crystal & theory & remark & result \\
\hline
a-TaAlO$_{x}$ (Ta:Al = 82:18) & r2SCAN+rVV10 & a learned potential made the glass & harmonic vibrational heat capacity per unit mass at 100 K 0.132 kJ/(kg K); harmonic vibrational heat capacity per unit mass at 150 K 0.196 kJ/(kg K); harmonic vibrational heat capacity per unit mass at 200 K 0.246 kJ/(kg K); harmonic vibrational heat capacity per unit mass at 250 K 0.285 kJ/(kg K); harmonic vibrational heat capacity per unit mass at room temperature 0.314 kJ/(kg K); harmonic vibrational heat capacity per unit mass at 400 K 0.354 kJ/(kg K) \\
amorphous 77.9SnO$_2$·19.5MgO·2.6Ga$_2$O$_3$ & r2SCAN+rVV10 & a learned potential made the glass & harmonic vibrational heat capacity per unit mass at 500 K 0.488 kJ/(kg K); harmonic vibrational heat capacity per unit mass at 600 K 0.505 kJ/(kg K) \\
an amorphous solid of 6.2% H, 49.5% N, 44.3% Si by atoms, at 2.8 g/cm³ & r2SCAN+rVV10 & a learned potential made the glass & harmonic vibrational heat capacity per unit mass at 100 K 0.173 kJ/(kg K); harmonic vibrational heat capacity per unit mass at 150 K 0.332 kJ/(kg K); harmonic vibrational heat capacity per unit mass at 200 K 0.480 kJ/(kg K); harmonic vibrational heat capacity per unit mass at 250 K 0.610 kJ/(kg K); harmonic vibrational heat capacity per unit mass at room temperature 0.720 kJ/(kg K); harmonic vibrational heat capacity per unit mass at 400 K 0.881 kJ/(kg K) \\
a-Al$_{0.67}$Si$_{0.18}$Bi$_{0.15}$O$_{x}$ & r2SCAN+rVV10 & a learned potential made the glass & harmonic vibrational heat capacity per unit mass at 100 K 0.185 kJ/(kg K); harmonic vibrational heat capacity per unit mass at 150 K 0.297 kJ/(kg K); harmonic vibrational heat capacity per unit mass at 200 K 0.393 kJ/(kg K); harmonic vibrational heat capacity per unit mass at 250 K 0.472 kJ/(kg K); harmonic vibrational heat capacity per unit mass at room temperature 0.534 kJ/(kg K); harmonic vibrational heat capacity per unit mass at 400 K 0.622 kJ/(kg K) \\
a-Al$_{0.43}$Y$_{0.38}$Hf$_{0.19}$O$_{x}$ & r2SCAN+rVV10 & a learned potential made the glass & harmonic vibrational heat capacity per unit mass at 100 K 0.171 kJ/(kg K); harmonic vibrational heat capacity per unit mass at 150 K 0.267 kJ/(kg K); harmonic vibrational heat capacity per unit mass at 200 K 0.345 kJ/(kg K); harmonic vibrational heat capacity per unit mass at 250 K 0.404 kJ/(kg K); harmonic vibrational heat capacity per unit mass at room temperature 0.449 kJ/(kg K); harmonic vibrational heat capacity per unit mass at 400 K 0.507 kJ/(kg K) \\
amorphous Ta60Hf40 oxide & r2SCAN+rVV10 & a learned potential made the glass & harmonic vibrational heat capacity per unit mass at 100 K 0.122 kJ/(kg K); harmonic vibrational heat capacity per unit mass at 150 K 0.179 kJ/(kg K); harmonic vibrational heat capacity per unit mass at 200 K 0.224 kJ/(kg K); harmonic vibrational heat capacity per unit mass at 250 K 0.257 kJ/(kg K); harmonic vibrational heat capacity per unit mass at room temperature 0.282 kJ/(kg K); harmonic vibrational heat capacity per unit mass at 400 K 0.316 kJ/(kg K) \\
a-Ta$_{0.43}$Zr$_{0.35}$La$_{0.22}$O$_{x}$ & r2SCAN+rVV10 & a learned potential made the glass & harmonic vibrational heat capacity per unit mass at 100 K 0.147 kJ/(kg K); harmonic vibrational heat capacity per unit mass at 150 K 0.217 kJ/(kg K); harmonic vibrational heat capacity per unit mass at 200 K 0.271 kJ/(kg K); harmonic vibrational heat capacity per unit mass at 250 K 0.310 kJ/(kg K); harmonic vibrational heat capacity per unit mass at room temperature 0.339 kJ/(kg K); harmonic vibrational heat capacity per unit mass at 400 K 0.377 kJ/(kg K) \\
a-La$_{0.71}$Ti$_{0.15}$Y$_{0.14}$O$_{x}$ & r2SCAN+rVV10 & a learned potential made the glass & harmonic vibrational heat capacity per unit mass at 100 K 0.183 kJ/(kg K); harmonic vibrational heat capacity per unit mass at 150 K 0.260 kJ/(kg K); harmonic vibrational heat capacity per unit mass at 200 K 0.313 kJ/(kg K); harmonic vibrational heat capacity per unit mass at 250 K 0.348 kJ/(kg K); harmonic vibrational heat capacity per unit mass at room temperature 0.372 kJ/(kg K); harmonic vibrational heat capacity per unit mass at 400 K 0.401 kJ/(kg K) \\
a-Si$_{0.63}$Al$_{0.15}$Sr$_{0.12}$Li$_{0.1}$O$_{x}$ & r2SCAN+rVV10 & a learned potential made the glass & harmonic vibrational heat capacity per unit mass at 100 K 0.267 kJ/(kg K); harmonic vibrational heat capacity per unit mass at 150 K 0.409 kJ/(kg K); harmonic vibrational heat capacity per unit mass at 200 K 0.527 kJ/(kg K); harmonic vibrational heat capacity per unit mass at 250 K 0.623 kJ/(kg K); harmonic vibrational heat capacity per unit mass at room temperature 0.703 kJ/(kg K); harmonic vibrational heat capacity per unit mass at 400 K 0.822 kJ/(kg K) \\
a-Sb–Te–Se (36 at.% Sb, 34 at.% Te and 30 at.% Se) & r2SCAN+rVV10 & a learned potential made the glass & harmonic vibrational heat capacity per unit mass at 500 K 0.223 kJ/(kg K); harmonic vibrational heat capacity per unit mass at 600 K 0.223 kJ/(kg K) \\
amorphous silicon oxynitride (SiO$_{1.43}$N$_{0.38}$) & r2SCAN+rVV10 & a learned potential made the glass & harmonic vibrational heat capacity per unit mass at 100 K 0.235 kJ/(kg K); harmonic vibrational heat capacity per unit mass at 150 K 0.385 kJ/(kg K); harmonic vibrational heat capacity per unit mass at 200 K 0.516 kJ/(kg K); harmonic vibrational heat capacity per unit mass at 250 K 0.628 kJ/(kg K); harmonic vibrational heat capacity per unit mass at room temperature 0.722 kJ/(kg K); harmonic vibrational heat capacity per unit mass at 400 K 0.868 kJ/(kg K) \\
a-Hf$_{0.4}$Zr$_{0.4}$Ba$_{0.2}$O$_{x}$ & r2SCAN+rVV10 & a learned potential made the glass & harmonic vibrational heat capacity per unit mass at 100 K 0.147 kJ/(kg K); harmonic vibrational heat capacity per unit mass at 150 K 0.215 kJ/(kg K); harmonic vibrational heat capacity per unit mass at 200 K 0.267 kJ/(kg K); harmonic vibrational heat capacity per unit mass at 250 K 0.304 kJ/(kg K); harmonic vibrational heat capacity per unit mass at room temperature 0.332 kJ/(kg K); harmonic vibrational heat capacity per unit mass at 400 K 0.366 kJ/(kg K) \\
a-Sb–Se (22 at.% Sb and 78 at.% Se) & r2SCAN+rVV10 & a learned potential made the glass & harmonic vibrational heat capacity per unit mass at 100 K 0.213 kJ/(kg K); harmonic vibrational heat capacity per unit mass at 150 K 0.245 kJ/(kg K); harmonic vibrational heat capacity per unit mass at 200 K 0.259 kJ/(kg K); harmonic vibrational heat capacity per unit mass at 250 K 0.267 kJ/(kg K); harmonic vibrational heat capacity per unit mass at room temperature 0.271 kJ/(kg K); harmonic vibrational heat capacity per unit mass at 400 K 0.276 kJ/(kg K) \\
a-Ge–As–Te–Se (36 at.% Ge, 20 at.% As, 19 at.% Te and 25 at.% Se) & r2SCAN+rVV10 & a learned potential made the glass & harmonic vibrational heat capacity per unit mass at 500 K 0.288 kJ/(kg K); harmonic vibrational heat capacity per unit mass at 600 K 0.289 kJ/(kg K) \\
a-Hf$_{0.64}$Mg$_{0.19}$Nb$_{0.1}$Al$_{0.07}$O$_{x}$ & r2SCAN+rVV10 & a learned potential made the glass & harmonic vibrational heat capacity per unit mass at 500 K 0.393 kJ/(kg K); harmonic vibrational heat capacity per unit mass at 600 K 0.406 kJ/(kg K) \\
amorphous Si79Ti21 oxide & r2SCAN+rVV10 & a learned potential made the glass; the cells have voids & harmonic vibrational heat capacity per unit mass at 500 K 0.928 kJ/(kg K); harmonic vibrational heat capacity per unit mass at 600 K 0.986 kJ/(kg K) \\
a-Si$_{3}$N$_{2}$ (ρ = 2.742 g/cm³) & r2SCAN+rVV10 & a learned potential made the glass & harmonic vibrational heat capacity per unit mass at 500 K 0.914 kJ/(kg K); harmonic vibrational heat capacity per unit mass at 600 K 0.965 kJ/(kg K) \\
amorphous silicon aluminum yttrium oxynitride (Si$_{0.54}$Al$_{0.24}$Y$_{0.22}$O$_{1.332}$N$_{0.292}$) & r2SCAN+rVV10 & a learned potential made the glass & harmonic vibrational heat capacity per unit mass at 100 K 0.218 kJ/(kg K); harmonic vibrational heat capacity per unit mass at 150 K 0.350 kJ/(kg K); harmonic vibrational heat capacity per unit mass at 200 K 0.460 kJ/(kg K); harmonic vibrational heat capacity per unit mass at 250 K 0.551 kJ/(kg K); harmonic vibrational heat capacity per unit mass at room temperature 0.625 kJ/(kg K); harmonic vibrational heat capacity per unit mass at 400 K 0.732 kJ/(kg K) \\
Co–Fe–P metallic glass (59 at.% Co, 30 at.% Fe and 11 at.% P) & r²SCAN & a learned potential made the glass; some cells are partly ordered & harmonic vibrational heat capacity per unit mass at 500 K 0.439 kJ/(kg K); harmonic vibrational heat capacity per unit mass at 600 K 0.444 kJ/(kg K) \\
a-SiMgO$_{x}$ (Si:Mg = 92:8) & r2SCAN+rVV10 & a learned potential made the glass; the cells have voids & harmonic vibrational heat capacity per unit mass at 100 K 0.264 kJ/(kg K); harmonic vibrational heat capacity per unit mass at 150 K 0.417 kJ/(kg K); harmonic vibrational heat capacity per unit mass at 200 K 0.545 kJ/(kg K); harmonic vibrational heat capacity per unit mass at 250 K 0.653 kJ/(kg K); harmonic vibrational heat capacity per unit mass at room temperature 0.743 kJ/(kg K); harmonic vibrational heat capacity per unit mass at 400 K 0.882 kJ/(kg K) \\
amorphous Hf67Ti23Nb10 oxide & r2SCAN+rVV10 & a learned potential made the glass & harmonic vibrational heat capacity per unit mass at 100 K 0.134 kJ/(kg K); harmonic vibrational heat capacity per unit mass at 150 K 0.202 kJ/(kg K); harmonic vibrational heat capacity per unit mass at 200 K 0.257 kJ/(kg K); harmonic vibrational heat capacity per unit mass at 250 K 0.298 kJ/(kg K); harmonic vibrational heat capacity per unit mass at room temperature 0.329 kJ/(kg K); harmonic vibrational heat capacity per unit mass at 400 K 0.368 kJ/(kg K) \\
Co–Fe–Zr–B metallic glass (65 at.% Co, 23 at.% Fe, 6 at.% Zr and 6 at.% B) & r²SCAN & a learned potential made the glass & harmonic vibrational heat capacity per unit mass at 100 K 0.232 kJ/(kg K); harmonic vibrational heat capacity per unit mass at 150 K 0.313 kJ/(kg K); harmonic vibrational heat capacity per unit mass at 200 K 0.355 kJ/(kg K); harmonic vibrational heat capacity per unit mass at 250 K 0.380 kJ/(kg K); harmonic vibrational heat capacity per unit mass at room temperature 0.395 kJ/(kg K); harmonic vibrational heat capacity per unit mass at 400 K 0.411 kJ/(kg K) \\
amorphous Si41B23Ca19Al17 oxide & r2SCAN+rVV10 & a learned potential made the glass & harmonic vibrational heat capacity per unit mass at 100 K 0.294 kJ/(kg K); harmonic vibrational heat capacity per unit mass at 150 K 0.448 kJ/(kg K); harmonic vibrational heat capacity per unit mass at 200 K 0.575 kJ/(kg K); harmonic vibrational heat capacity per unit mass at 250 K 0.681 kJ/(kg K); harmonic vibrational heat capacity per unit mass at room temperature 0.769 kJ/(kg K); harmonic vibrational heat capacity per unit mass at 400 K 0.901 kJ/(kg K) \\
a-Zr$_{0.62}$Ta$_{0.24}$Hf$_{0.14}$O$_{x}$ & r2SCAN+rVV10 & a learned potential made the glass & harmonic vibrational heat capacity per unit mass at 100 K 0.146 kJ/(kg K); harmonic vibrational heat capacity per unit mass at 150 K 0.225 kJ/(kg K); harmonic vibrational heat capacity per unit mass at 200 K 0.287 kJ/(kg K); harmonic vibrational heat capacity per unit mass at 250 K 0.334 kJ/(kg K); harmonic vibrational heat capacity per unit mass at room temperature 0.367 kJ/(kg K); harmonic vibrational heat capacity per unit mass at 400 K 0.411 kJ/(kg K) \\
a-Hf$_{0.52}$Y$_{0.48}$O$_{x}$ & r2SCAN+rVV10 & a learned potential made the glass & harmonic vibrational heat capacity per unit mass at 100 K 0.141 kJ/(kg K); harmonic vibrational heat capacity per unit mass at 150 K 0.210 kJ/(kg K); harmonic vibrational heat capacity per unit mass at 200 K 0.263 kJ/(kg K); harmonic vibrational heat capacity per unit mass at 250 K 0.302 kJ/(kg K); harmonic vibrational heat capacity per unit mass at room temperature 0.329 kJ/(kg K); harmonic vibrational heat capacity per unit mass at 400 K 0.363 kJ/(kg K) \\
a-As–Sb–Se (17 at.% As, 33 at.% Sb and 50 at.% Se) & r2SCAN+rVV10 & a learned potential made the glass & harmonic vibrational heat capacity per unit mass at 500 K 0.266 kJ/(kg K); harmonic vibrational heat capacity per unit mass at 600 K 0.267 kJ/(kg K) \\
amorphous Ta69Al26Ga5 oxide & r2SCAN+rVV10 & a learned potential made the glass & harmonic vibrational heat capacity per unit mass at 100 K 0.138 kJ/(kg K); harmonic vibrational heat capacity per unit mass at 150 K 0.206 kJ/(kg K); harmonic vibrational heat capacity per unit mass at 200 K 0.261 kJ/(kg K); harmonic vibrational heat capacity per unit mass at 250 K 0.303 kJ/(kg K); harmonic vibrational heat capacity per unit mass at room temperature 0.335 kJ/(kg K); harmonic vibrational heat capacity per unit mass at 400 K 0.379 kJ/(kg K) \\
amorphous Zn69W17Ga14 oxide & r2SCAN+rVV10 & a learned potential made the glass & harmonic vibrational heat capacity per unit mass at 100 K 0.207 kJ/(kg K); harmonic vibrational heat capacity per unit mass at 150 K 0.289 kJ/(kg K); harmonic vibrational heat capacity per unit mass at 200 K 0.350 kJ/(kg K); harmonic vibrational heat capacity per unit mass at 250 K 0.395 kJ/(kg K); harmonic vibrational heat capacity per unit mass at room temperature 0.428 kJ/(kg K); harmonic vibrational heat capacity per unit mass at 400 K 0.472 kJ/(kg K) \\
a-In$_{0.57}$Al$_{0.3}$Zr$_{0.13}$O$_{x}$ & r2SCAN+rVV10 & a learned potential made the glass & harmonic vibrational heat capacity per unit mass at 500 K 0.515 kJ/(kg K); harmonic vibrational heat capacity per unit mass at 600 K 0.533 kJ/(kg K) \\
a-Zn$_{0.58}$Sn$_{0.24}$Mg$_{0.18}$O$_{x}$ & r2SCAN+rVV10 & a learned potential made the glass & harmonic vibrational heat capacity per unit mass at 100 K 0.211 kJ/(kg K); harmonic vibrational heat capacity per unit mass at 150 K 0.310 kJ/(kg K); harmonic vibrational heat capacity per unit mass at 200 K 0.387 kJ/(kg K); harmonic vibrational heat capacity per unit mass at 250 K 0.442 kJ/(kg K); harmonic vibrational heat capacity per unit mass at room temperature 0.482 kJ/(kg K); harmonic vibrational heat capacity per unit mass at 400 K 0.531 kJ/(kg K) \\
a-In–Ge–Se (13 at.% In, 15 at.% Ge and 72 at.% Se) & r2SCAN+rVV10 & a learned potential made the glass & harmonic vibrational heat capacity per unit mass at 500 K 0.296 kJ/(kg K); harmonic vibrational heat capacity per unit mass at 600 K 0.298 kJ/(kg K) \\
a-La$_{0.58}$Nb$_{0.42}$O$_{x}$ & r2SCAN+rVV10 & a learned potential made the glass & harmonic vibrational heat capacity per unit mass at 500 K 0.440 kJ/(kg K); harmonic vibrational heat capacity per unit mass at 600 K 0.452 kJ/(kg K) \\